Calculated properties

When K₂Zn₃Cl₈ in C2/m, no. 12 is calculated with r2SCAN with spin–orbit coupling, the hole-band spin splitting is 0.00 meV, the spin-splitting coefficient αVB is 0.00 eV Å, the energy separation of the spin-split conduction bands is 0.00 meV and the spin-splitting coefficient α for conduction electrons is 0.00 eV Å.

We ran r2SCAN on NaGaS₂ in I4̄2d, no. 122 and found that its atomic volume is 23 Å³/atom.

We ran r2SCAN+rVV10 shifted to the HSE06 gap on ZrTeS₄ in P2/m, no. 10 and found that its calculated absorption threshold measured from the band-gap energy is 0.17 eV, its lowest photon energy with direct absorption coefficient α_dir ≥ 10 μm⁻¹ is 1.89 eV and its ideal PCE at 0.5 μm absorber thickness (direct transitions only) is 26.8 %.

When Cs2GeP4O13 in P-1 is calculated with r2SCAN, the electron effective mass is 0.82 m₀.

When TlOs(PO₄)₂ in P3̄, no. 147 is calculated with r2SCAN, the electric field gradient (EFG) Vzz at thallium nuclei is 7.56 ×10²¹ V/m², the Tl quadrupolar asymmetry parameter ηQ is 0.02, the electric field gradient (EFG) Vzz at phosphorus nuclei is -5.69 ×10²¹ V/m² and the P quadrupolar asymmetry parameter ηQ is 0.01.

When Cs₂PaOCl₅ in I4mm, no. 107 is calculated with r2SCAN+rVV10, the formation enthalpy is -2.6 eV per atom.

When Sc₂CrPd₉ in P4/mmm, no. 123 is calculated with r2SCAN, the NN Cr–Pd separation is 2.76 Å, the NN Pd–Pd separation is 2.76 Å and the NN Sc–Pd separation is 2.79 Å.

We ran r2SCAN on Na₅TlS₄ in P2₁/m, no. 11 and found that its NN Tl–S separation is 2.54 Å and its NN Na–S separation is 2.71 Å.

We ran r2SCAN+rVV10 on Ba₂Cu in I4/mmm, no. 139 and found that its atomic volume is 39 Å³/atom.

We ran r2SCAN on W₂RhB₂ in P4/mbm, no. 127 and found that its total DOS at the Fermi energy calculated with SOC is 0.34 per eV per atom and its atomisation energy per atom including spin-orbit effects is 6.84 eV per atom.

We ran r2SCAN on Co₉Si₄B₂ in I4̄2m, no. 121 and found that its number of electrons in occupied 3d states per Co atom is 7.9, its DOS-weighted average of E − EF over occupied Co 3d states is -2.31 eV, its number of electrons in occupied 3p states per Si atom is 2.9, its DOS-weighted average of E − EF over occupied Si 3p states is -4.63 eV, its number of electrons in occupied 2p states per B atom is 2.7 and its DOS-weighted average of E − EF over occupied B 2p states is -5.32 eV.

We ran r2SCAN on SrAgGa₃ in Cmcm, no. 63 and found that its λ_dip (reflectance) is 470 nm and its dip reflectance is 51 %.

We ran r2SCAN+rVV10 on ZnSn2Bi in R3m and found that its ρλ product along the least favorable axis is 15.5 ×10⁻¹⁶ Ω m².

We ran r2SCAN on Sc₂Pt₉Ga in P4/mmm, no. 123 and found that its mean Bader atomic volume of scandium is 9.0 Å3, its mean Bader atomic volume of platinum is 17.5 Å3 and its mean Bader atomic volume of gallium is 10.5 Å3.

We ran r2SCAN on Cu₃Zn in Imm2, no. 44 and found that its hyperbolic bandwidth is 0.00 eV and its average imaginary part of the interband relative permittivity (800–2500 nm) is 25.

When MnSeO₄·5H₂O in P1̄, no. 2 is calculated with r2SCAN+U+rVV10, the band gap pressure coefficient is -72.6 meV/GPa, the calculated volume deformation potential of the band gap aV is 2.47 eV, the calculated slope of the minimum direct gap vs. ln(V/V0) is 2.46 eV, the fractional change in magnetic moment per fractional change in volume is 0.00 and the bulk modulus −V(∂P/∂V) is 34.0 GPa.